Computed values

Ce2O2Cl5 (space group #65) / r²SCAN+D3(BJ)-ATM / electronic DOS in a window of about ±0.2 eV centered on the Fermi energy: 0.749 states/eV per atom
Zr3VMoC5 (space group #8) / DFT-HSE06 / electronic DOS in a window of about ±0.2 eV centered on the Fermi energy: 0.237 states/eV per atom
HfTi2CrC4 (space group #12) / WC / electronic DOS in a window of about ±0.2 eV centered on the Fermi energy: 0.388 states/eV per atom / spin polarisation near the Fermi level: 47.52 % / maximum atom-resolved spin moment: 1.628 Bohr magnetons
TaWCoAl6 (space group #3) / vdW-DF-cx / electronic DOS in a window of about ±0.2 eV centered on the Fermi energy: 0.490 states/eV per atom